Computed values

| Compound | Space group | System | Theory | Remark | Result |
|---|---|---|---|---|---|
| amorphous InGaZnO_x (In/Ga/Zn molar ratio 2/1/3) | - | O atom (neighbours Ga at 1.87 Å (which has 4 O), Ga at 1.92 Å (4 O), Zn at 2.00 Å (4 O); 1.8 Å from the defect) at an O vacancy (charge +2; the missing O was bonded to 1 In, 1 Ga and 2 Zn; nearest metals Zn at 2.2 Å, Ga at 2.3 Å, Zn at 2.4 Å, In at 2.6 Å and Zn at 3.4 Å), smeared by 1 eV, energy axis anchored to the peak position measured for ZnO | LAK with a full core hole on r2SCAN geometries | such values missed their lab check; a learned potential made the glass | onset of the O K-edge absorption (where the cross-section reaches 0.25 Mb) 532.19 eV; centroid of the O K-edge absorption (over 528 to 548 eV) 538.47 eV; peak energy of the O K-edge absorption (1st of 2 peaks) 534.0 eV; peak energy of the O K-edge absorption (2nd of 2 peaks) 538.2 eV |
| wurtzite AlN | P63mc | B on Al's site next to Mg on Al's site, charge -1, C1 symmetry, atom: the defect's B, with 4 N as neighbours | r2SCAN meta-GGA | - | on-site force constant (stiffest axis, with all other atoms held) 19.5 eV/Å²; on-site force constant (middle axis, with all other atoms held) 14.2 eV/Å²; on-site force constant (softest axis, with all other atoms held) 12.8 eV/Å² |
| a free-standing (001) film of 6 cation layers cut from monoclinic (P21/c) Hf0.5Zr0.5O2 | - | Hf and Zr in alternate planes, 2×1 cell, bare, doped with 1 Ca for Hf and 1 O vacancy per 53 Å² cell, dopants in the second cation layer at the face with the lower vacuum level before doping | LDA on r2SCAN+rVV10 geometries | the same calculation in r2SCAN+rVV10 missed its lab check | segregation energy from the film's middle (negative if favorable) -0.467 eV per Ca |
| MoH2Cp2 adsorbed on Mo(321) precovered with 10.8 H per nm² | - | slab area 1.67 × 10⁻¹⁴ cm² per cell | r2SCAN+rVV10//rev-vdW-DF2 | the same calculation in rev-vdW-DF2 missed its lab check on clean surfaces; an adsorbate's ring lies on the surface, and has nearly left its metal; it may split as it lands | change in adsorption energy from the clean surface (positive if weaker) 1.54 eV |
| CoSi | P213 | B trapped at a vacancy of Si, B next to 7 Co and 6 Si | r2SCAN+rVV10 on rescaled r2SCAN geometries | not checked against measurements | binding energy of interstitial B to the vacancy (positive if they attract, without zero-point energy) 4.19 eV; binding energy of interstitial B to the vacancy (positive if they attract, with zero-point energy from r2SCAN) 4.26 eV |
| interstitial H near the interface of HfO₂/SiO₂ on Si(110) | - | 1.2 Å into the Si from interface 1, the upper (110) face of Si against SiO2, bonded to 1 O at charge +1, bonded to 1 Si at charge -1, Fermi level at the VBM of Si, against H2 molecules | HISS | one site in one model; not checked against measurements | formation energy (charge 0) 1.02 eV |
| gallium zinc oxide (amorphous, 1 Ga per 1 Zn) | - | Ga atom (bonded to 4 O at 1.81 to 1.92 Å) (the 6th highest in coupling of 6 such), sample 3, generated by quenching, no defect introduced | r2SCAN meta-GGA | such values missed their lab check; a learned potential made the glass | quadrupole coupling C_Q of ⁷¹Ga -19.9 MHz; field-gradient asymmetry η 0.15 |
| bare Ge(100) slab with p(2×2) dimer buckling | - | surface Ge atom (bonded to 3 Ge, and to O of the adsorbate; 0.7 Å below the adsorbate-free surface's top heavy atom) beside intact adsorbed AlMe2(OiPr), coverage 0.78 × 10¹⁴ cm⁻² | r2SCAN+rVV10 | - | shortest bond length Ge-Ge 2.46 Å; longest bond length Ge-Ge 2.53 Å; bond length Ge-O (to the adsorbate) 1.93 Å |
| reaction Ru(dmbd)(CO)3* → Ru(dmbd)(CO)2* + CO* on Al/Ru-terminated RuAl(110) | - | dmbd: 2,3-dimethylbutadiene | RPBE//rev-vdW-DF2 | - | activation barrier from the adsorbed reactant 0.00 eV; energy of the transition state relative to the gas-phase reactant -0.41 eV |
| amorphous InGaZnO4 of low density (5.53 g/cm³) | - | O atom (of a hydroxyl; neighbours Zn at 1.96 Å (which has 5 O), Ga at 2.10 Å (5 O), Zn at 2.40 Å (5 O); H at 0.973 Å; 0.97 Å from the defect) at interstitial H (charge +1; as a hydroxyl; nearest metals Zn at 2.4 Å, Ga at 2.7 Å, Zn at 2.8 Å, Ga at 2.8 Å and Zn at 2.9 Å) | r2SCAN with a full core hole | such values missed their lab check; a learned potential made the glass | shift of the onset of the O K-edge absorption (relative to the same atom without the defect) 1.50 eV; shift of the centroid of the O K-edge absorption (relative to the same atom without the defect) 0.48 eV |
| amorphous InGaZnO_x (In/Ga/Zn molar ratio 2/3/1) | - | O atom (of a hydroxyl; neighbours Ga at 2.01 Å (which has 5 O), In at 2.18 Å (6 O), In at 2.38 Å (6 O); H at 0.972 Å; 0.97 Å from the defect) at interstitial H (charge +1; as a hydroxyl; nearest metals Ga at 2.5 Å, In at 2.6 Å, In at 2.8 Å, In at 2.8 Å and In at 3.1 Å) | r2SCAN with a full core hole | such values missed their lab check; a learned potential made the glass | shift of the onset of the O K-edge absorption (relative to the same atom without the defect) 2.19 eV; shift of the centroid of the O K-edge absorption (relative to the same atom without the defect) 0.86 eV |
| α-cristobalite SiO₂(101) with a single-silanol density of 4.9 nm⁻² | - | loss peak (mostly the O-H stretch of OH bonded to La) in the infrared difference spectrum (after less before, reacting groups only, field normal to the surface, 20 cm-1 line width) of the step La-O-H* + Hf(NMe2)4 → La-O-Hf(NMe2)3* + HNMe2 (earlier: LaCp3 binds at O-H and loses Cp as CpH, then H2O replaces the grafted group's Cp with OH, releasing CpH (twice)), computational cell 1.6 nm² in area | r2SCAN+rVV10 | not checked against measurements; other bonds also changed, which the equation doesn't show; the product may have lower forms | infrared intensity lost (per cell, as that of one line of the same height) 45 km/mol |
| periclase (magnesia) | - | v(Mg)-Sc(Mg) associate, charge 0, spin 1/2, about Cs symmetry, nucleus: Sc with 6 O at 2.03 to 2.18 Å, part of the defect, 4.59 Å from the atom with the most spin | HSE06 hybrid DFT | transition-metal guests' couplings missed their lab check; HSE06, which gave the structure, may spread the hole too far | principal ⁴⁵Sc hyperfine value (smallest in size) 0.18 MHz; principal ⁴⁵Sc hyperfine value (middle in size) -0.33 MHz; principal ⁴⁵Sc hyperfine value (largest in size) -0.43 MHz; core-polarization part of the isotropic ⁴⁵Sc hyperfine coupling 0.04 MHz |
| indium gallium oxide (amorphous, 3 In per 1 Ga) | - | In atom (with a share of the trapped electrons; neighbours O at 2.19, 2.24, 2.27, 2.58 and 2.64 Å; nearest metal In at 3.08 Å; 1.48 Å from the defect) at an O vacancy (charge 0; the missing O was bonded to 3 In and 1 Ga; nearest metals In at 1.5 Å, In at 2.4 Å, Ga at 2.5 Å, In at 2.6 Å and In at 2.8 Å) | r2SCAN meta-GGA | such values missed their lab check, which had only other elements; a learned potential made the glass; it may ionize in a larger cell; includes a lasting rearrangement of the glass | quadrupole coupling C_Q of ¹¹⁵In 233 MHz; field-gradient asymmetry η 0.50 |
| reaction Cu(CH3)* + H* → Cu* + CH4* on Al/Cu-terminated η2-CuAl(001) (axes b < c < a) | - | - | harmonic transition-state theory on rev-vdW-DF2 | this method missed its lab check on barriers | log10 of the backward rate constant in s⁻¹ (300 °C, per site at unit coverages) 3.5 |
| wurtzite-type ZnO with calcium substituted on 16.7% of the cation sites | - | 0 GPa, one Zn₄₀Ca₈O₄₈ quasirandom supercell, spatially uniform +P to −P switching through P6_3/mmc | DFT-LDA | the same calculation in r2SCAN+rVV10 missed its lab check; real films switch at far lower fields | intrinsic coercive field from the path's steepest slope (forward) 14.3 MV/cm; intrinsic coercive field from the path's steepest slope (backward) 14.5 MV/cm |
| ordered In₀.₁₂₅Al₀.₈₇₅N | Cm | point defect Ce(In), atomically ordered alloy | r2SCAN meta-GGA | - | distance from the Ce atom to its nearest neighbour, N (charge +1) 2.15 Å; displacement of the Ce atom from the lattice site (charge +1) 0.05 Å; distance from the Ce atom to its nearest neighbour, N (charge 0) 2.21 Å; displacement of the Ce atom from the lattice site (charge 0) 0.02 Å |
| near-interface trivalent germanium (two Ge back bonds, one O back bond), HfO₂ on Ge(001) | - | 0.4 Å into the Ge from interface 2, the lower (001) face of Ge against HfO2, total charge 0, reaction: among the atoms of Ge-H + HF, a step that breaks Ge-H, O-Hf, Hf-O, O-H and Hf-F and forms Ge-F, Hf-O and H-H | HSE06 + transition-state theory with a kT/h prefactor | one path at one site in one model; a more direct path may be much lower; an end point may not be fully relaxed; may include a change elsewhere in the stack; more than one step, with one saddle converged; not checked against measurements | log10 of the zero-point-corrected reverse rate per second (at 125 °C) 10.0; log10 of the zero-point-corrected reverse rate per second (at 400 °C) 11.4 |
| wurtzite gallium(III) nitride | P6₃mc | Nᵢ-Mn(Ga) associate, charge 0, spin 5/2, about C1 symmetry, nucleus: Ga with 4 N at 1.92 to 1.96 Å, 3.13 Å from the atom with the most spin | PBEsol on HSE06 geometries | a state with opposed spins is lower; not HSE06's ground state; the sign means little, as η is near 1 | quadrupole coupling eQVzz/h of ⁶⁹Ga -6.84 MHz |
| TaC | Fm-3m | in tension along [110], other stresses relaxed | r2SCAN meta-GGA | - | volume change (at 1% tensile strain) 0.5 %; volume change (at 2.5% tensile strain) 1.3 %; volume change (at 5% tensile strain) 2.6 %; volume change (at 7.5% tensile strain) 3.9 % |
| baddeleyite-type hafnium dioxide | - | F(O)-Ba(Hf) associate, charge -1, on the O site with 3 Hf at 2.04 to 2.14 Å, atom: Ba with 6 O at 2.36 to 2.60 Å and 1 F at 2.42 Å, part of the defect | PBEsol ΔSCF on r2SCAN geometries | such values missed their lab check, which had only other elements | core-level Ba 3d binding-energy shift (relative to Ba on Hf's site at charge -2) 0.49 eV |
| non-crystalline GeO₂ | - | one NH3 molecule, at one cell's bottleneck, in a ring of 7 Ge and 7 O atoms, centred 1.79 Å from the nearest atom of the undisturbed glass, closest contact H to O 1.69 Å | transition-state theory on r2SCAN+rVV10 | not checked against measurements; a learned potential made the glass; a lower path may be missing; uncertain by an order of magnitude or more; a real film may be far more permeable | log10 of the permeability in mol/(m s Pa) (that cell's, dilute gas, 200 °C) -19.2; log10 of the permeability in mol/(m s Pa) (that cell's, dilute gas, 400 °C) -18.3 |
| gaseous GaBr2I | - | name: dibromoiodogallium | binary-encounter-Bethe (BEB) theory on G0W0 levels//ωB97X-D3(BJ) | this method missed its lab check | peak total electron-impact ionization cross section 16.3 Å² |
| [Ru(SO₄)₂(H₂O)₄]2− in water | - | octahedral, singlet, ligand bound by 2 sulfuryl O; ligand, in any protonation state: sulfate | ωB97M-V/SMD//B3LYP-D4 with 12 explicit outer waters | - | total intrinsic atomic orbital charge on the outer waters -0.32 e |
| bare Cu(111) | - | surface Cu atom (bonded to 9 Cu, and to C of the adsorbate; 0.1 Å above the adsorbate-free surface's top heavy atom) beside intact adsorbed (1,3-cyclohexadiene)(methylcyclopentadienyl)iridium, coverage 0.67 per nm² | r2SCAN+rVV10 | partly dissociated, with a bond stretched by over 18% | shortest bond length Cu-Cu 2.49 Å; longest bond length Cu-Cu 2.62 Å; bond length Cu-C (to the adsorbate) 2.27 Å |
| CH₃ adsorbed on Br-precovered (6.5 nm⁻²) Si-terminated NbSi₂(10-12) | - | slab area 1.53 × 10⁻¹⁴ cm² per cell | rev-vdW-DF2 | the surface itself rearranges | net Bader charge on the adsorbate -0.61 e; work function change on adsorption 0.07 eV; highest harmonic wavenumber of the adsorbate 3064 cm-1 |
| monoclinic zirconium oxide | - | N(O)-Ga(Zr) associate, charge +4, at a 3-fold site of O, C1 symmetry, local vibrational mode: the highest of 3, mainly a stretch of O-N | HSE06 at r2SCAN's lattice | its lab check passed, but had no case like this; the structure may be metastable in r2SCAN | harmonic wavenumber 1576 cm-1 |
| indium zinc oxide (amorphous, 5 In per 1 Zn) | - | O atom (neighbours Zn at 2.00 Å (which has 4 O), In at 2.06 Å (4 O), In at 2.18 Å (6 O), In at 2.33 Å (6 O); 3.22 Å from the defect) at an O vacancy (charge 0; the missing O was bonded to 3 In and 1 Zn; nearest metals In at 1.8 Å, Zn at 2.4 Å, In at 2.6 Å, In at 2.7 Å and In at 3.0 Å), smeared by 1 eV, energy axis anchored to the peak position measured for ZnO | LAK with a full core hole on r2SCAN geometries | such values missed their lab check; a learned potential made the glass; it may ionize in a larger cell | onset of the O K-edge absorption (where the cross-section reaches 0.25 Mb) 531.28 eV; centroid of the O K-edge absorption (over 528 to 548 eV) 538.49 eV; peak energy of the O K-edge absorption (1st of 3 peaks) 533.2 eV; peak energy of the O K-edge absorption (2nd of 3 peaks) 539.1 eV; peak energy of the O K-edge absorption (3rd of 3 peaks) 542.8 eV |
| amorphous In-Ga-Zn oxide (In:Ga:Zn = 3:1:1) | - | In atom (bonded to 6 O; 2.68 Å from the defect) at an O vacancy holding two H (charge +2; as one H on metal and a hydroxyl; the missing O was bonded to 4 In; nearest metals In at 2.1 Å, In at 2.5 Å, In at 2.6 Å, In at 3.1 Å and In at 3.7 Å) | r2SCAN meta-GGA | not checked against measurements; a learned potential made the glass; without the cell's charged background, about 0.2 eV higher per unit of positive charge; with the core hole its sign may differ | initial-state In 1s binding-energy shift (relative to its element's mean in the defect-free film) 0.31 eV; initial-state In 1s binding-energy shift (relative to the same atom without the defect) 0.16 eV |
| one Sr atom on free-standing monolayer 1H-MoSe2 with a vacancy of one Mo and all its six Se neighbours | - | where it lands | r2SCAN+rVV10 | - | Bader charge of Sr 1.50 e; Hirshfeld moment of Sr 0.00 μB; net spin moment 0.0 μB; shortest Sr-Se distance 3.19 Å; shortest Sr-Mo distance 3.71 Å |
| H-MoTe₂ monolayer on polar monolayer Ga₂Te₃ with the α-In₂Se₃ structure | - | 2×2 on √3×√3 cells, rotated by 30°, the polar layer strained to fit, as the polar layer's dipole switches from away from H-MoTe2 to toward it | rev-vdW-DF2 | not checked against measurements; rough, as the gap is nearly or fully closed | change in the electrostatic potential step (vacuum above minus below) 1.289 V; change in the valence band offset (H-MoTe2's edge minus the polar layer's) -0.558 eV; change in the conduction band offset (H-MoTe2's edge minus the polar layer's) -0.590 eV; change in the mean electrostatic potential at H-MoTe2's atoms relative to the polar layer's 0.555 V |
| Ti substituting for Si at the Σ5 (310)[001] symmetric tilt grain boundary in fluorite CoSi₂ | - | areal solute density 1/0.89 nm⁻² | DFT (PBEsol) | not checked against measurements; the solute relaxes over 1 Å off that site | segregation energy from a substitutional site in bulk CoSi2 (negative if bound) (most stable site) -1.19 eV |